DFT results

According to r2SCAN+rVV10//rev-vdW-DF2, the reaction MoO2Br2(g) + 3 HCOOH(g) → Mo(s) + 3 CO2(g) + 2 HBr(g) + 2 H2O(g) (remark: this method missed its lab check, putting depositions too far uphill) has a ZPE-uncorrected reaction energy (electronic energies only) of 0.68 eV, a ΔG_rxn (200 °C, each gas at 1 bar) of -1.28 eV, a ΔG_rxn (300 °C, each gas at 1 bar) of -1.64 eV and a ΔG_rxn (400 °C, each gas at 1 bar) of -2.00 eV.
At the r2SCAN+rVV10//rev-vdW-DF2 level, the reaction Rh(acac)(CO)2(g) + 27/4 O2(g) → Rh(s) + 7 CO2(g) + 7/2 H2O(g) (acac: acetylacetonate) (remark: this method missed its lab check, putting depositions too far uphill) shows a ZPE-uncorrected reaction energy (electronic energies only) of -28.24 eV, a ΔG_rxn (200 °C, each gas at 1 bar) of -29.60 eV, a ΔG_rxn (300 °C, each gas at 1 bar) of -29.90 eV and a ΔG_rxn (400 °C, each gas at 1 bar) of -30.21 eV.
At the RPBE//rev-vdW-DF2 level, the reaction Ru(Me-amd)2(CO)2(g) + 4 (CH3)2NNH2(g) → Ru(s) + 4 CH3NCH2(g) + 8 HCN(g) + 2 CO(g) + 11 H2(g) (Me-amd: N,N'-dimethylacetamidinate) (remark: this method missed its lab check, putting depositions too far uphill) shows a ZPE-uncorrected reaction energy (electronic energies only) of 13.42 eV, a ΔG_rxn (200 °C, each gas at 1 bar) of -3.42 eV, a ΔG_rxn (300 °C, each gas at 1 bar) of -6.23 eV and a ΔG_rxn (400 °C, each gas at 1 bar) of -9.08 eV.
At the RPBE//rev-vdW-DF2 level, the reaction IrF6(g) + (CH3)3CNH2(g) → Ir(s) + CH3CCH(g) + HCN(g) + 6 HF(g) (remark: this method missed its lab check, putting depositions too far uphill) shows a ZPE-uncorrected reaction energy (electronic energies only) of -1.12 eV, a ΔG_rxn (200 °C, each gas at 1 bar) of -5.81 eV, a ΔG_rxn (300 °C, each gas at 1 bar) of -6.70 eV and a ΔG_rxn (400 °C, each gas at 1 bar) of -7.59 eV.